{"formula": "hexagonal SrMgNI", "sg": "#186", "xc": "PBEsol", "K0 [GPa]": 56}
{"formula": "tetragonal Mo2Ni", "sg": "#140", "xc": "PET-OMat-S (machine-learned potential)", "K0 [GPa]": 228}
{"formula": "InAl4N5", "sg": "R-3m", "xc": "PET-OMat-S+D3(BJ) (machine-learned potential)", "K0 [GPa]": 261}
{"formula": "cubic TiNbTa4", "sg": "#216", "xc": "MACE-MPA-0 (machine-learned potential)", "K0 [GPa]": 173}